Calculated properties

Calculations on Cl at the coincidence interface of Ru(0001) with β-Si3N4(0001) (one solute atom per 1.58 nm², matched at 25:3 surface cells, rotated by 30°, Si3N4 strained by 2.6% and 2.6%) with r2SCAN (remark: not checked against measurements; an idealized interface, with no sites tried inside the Si3N4) yield a ΔE_seg for the most stable segregation site, bulk Ru substitutional reference (negative = attractive) of -3.33 eV. With r2SCAN, we obtain for Sb at the hcp Ru Σ7 (21-30)[0001] symmetric tilt GB (substitutional at the most open Ru site, one solute per 0.61 nm²) (remark: this method missed its lab check) a dopant or impurity segregation energy, bulk Ru substitutional site as zero (negative if trapped) of -1.40 eV.